First-principles data

Crystal & Symmetry & Case & experiment & Functional & Result \\
\hline
Tb2FeCo3 & R-3m, rhombohedral & (01-12) surface plane & - & DFT (r2SCAN) & surface energy 1.6 J/m2 \\
NiSi$_{64}$ & R$\bar{3}$m & nitrogen at an interstitial site & - & DFT (r2SCAN) & binding energy of one added N atom -0.52 eV; volume that one added N atom takes up 9.6 Å³; change of the cell's net moment with one N atom added 0.99 μB \\
GeHf$_{3}$ & P4$_{2}$/n & (101) surface plane & - & r2SCAN+rVV10 & surface energy 2.3 J/m2 \\
Cd$_{2}$InSb$_{5}$ & C2/m & (001) surface plane & - & r2SCAN+rVV10 & surface energy 0.5 J/m2 \\
S$_{2}$ScY & R$\bar{3}$m & - & - & r2SCAN+rVV10 & formation energy -2.2 eV/atom \\
Al$_{5}$MoRu$_{6}$ & Immm & - & - & DFT (r2SCAN) & density 8.57 g/cm³; energy above competing phases -3 meV/atom; cohesive energy 5.78 eV/atom; states at Fermi level 0.38 per eV per atom \\
chalcopyrite As$_{2}$GeZn & - & neutral zinc vacancy & - & r2SCAN+rVV10 with the RPA's correction & energy of a vacancy of Zn with the RPA's correction 2.15 eV \\
GaMg$_{3}$Ni$_{2}$ & Fd$\bar{3}$m & (111) surface plane, no spin & - & DFT (r2SCAN) & work function 3.1 eV \\
bct Sn & I4/mmm & (110) surface & Sn (I41/amd): work function = 4.43 eV (contact potential difference) & DFT (r2SCAN) & work function 3.9 eV \\
O$_{6}$Ra$_{5}$Y & C2/m & - & - & DFT (r2SCAN) & formation energy -2.6 eV/atom \\
AuInO$_{2}$ & R$\bar{3}$m & - & - & DFT (r2SCAN) & density 9.67 g/cm³; energy above competing phases 22 meV/atom; cohesive energy 4.02 eV/atom \\
B$_{6}$Na & Pm$\bar{3}$m & - & B6Na (phase not stated): density = 2.12 g/cm³ (300 K, pycnometric) & DFT (PBEsol) & density 2.04 g/cm³; energy above competing phases 74 meV/atom; states at Fermi level 0.18 per eV per atom \\
BaO$_{6}$Sb$_{2}$ & P$\bar{3}$1m & - & - & derived from the study of a defect (r2SCAN, against HSE06's band edges), and from the study of self-trapping (r2SCAN, with the carrier's self-interaction removed) & cost of replacing a hole by a proton -1.34 eV \\
O$_{8}$Pb$_{2}$Ti$_{3}$ & C2/m & - & - & r2SCAN+rVV10 & magnetic moment 0.0 μB/atom \\
CaPbTe$_{2}$ & R$\bar{3}$m & (10$\bar{1}$4) surface plane & - & r2SCAN+rVV10 & ionization potential 4.7 eV \\
GdBrF2 & P21/m & - & - & DFT (r2SCAN) & volume 18 Å³/atom \\
La$_{10}$O$_{3}$Si$_{8}$ & P6/mmm & - & - & DFT (r2SCAN) & elongation of the equilibrium shape 1.21; flatness of the equilibrium shape 1; share of the equilibrium shape on its main form of face 48 %; mean surface energy of the equilibrium shape 0.98 J/m²; formation energy of a 5 nm particle -1.306 eV per atom; sphericity of the equilibrium shape 0.95 \\
PtTl & P6$_{3}$/mmc & (20$\bar{2}$1) surface plane & - & DFT (r2SCAN) & work function 4.3 eV \\
BaO$_{7}$P$_{2}$Pd & P$\bar{1}$ & - & - & DFT (r2SCAN) & volume 15 Å³/atom \\
Cu$_{2}$MgS$_{3}$SeSi & Cm & - & - & hybrid DFT (HSE06) & formation energy -0.8 eV/atom \\
IrO$_{3}$ & R$\bar{3}$c & lithium at an interstitial site & - & DFT (PBEsol) & binding energy of one added Li atom 3.47 eV; voltage for one added Li atom 3.47 V; volume that one added Li atom takes up 8.4 Å³; change of the cell's net moment with one Li atom added 0.00 μB \\
Ca2MgO3 & P-3m1 & - & - & an estimate of Ce³⁺'s light (r2SCAN+U ΔSCF and a learned potential's force constants) & estimated Stokes shift of Ce³⁺ 0.28 eV; estimated width of each of Ce³⁺'s two emission bands at 300 K 223 meV \\
HOZr$_{4}$ & I4$_{1}$md & (100) surface plane & - & DFT (r2SCAN) & surface energy 1.9 J/m2 \\
NdP$_{2}$Rh$_{2}$ & P4/nmm & (103) surface plane & - & DFT (r2SCAN) & surface energy 1.2 J/m2 \\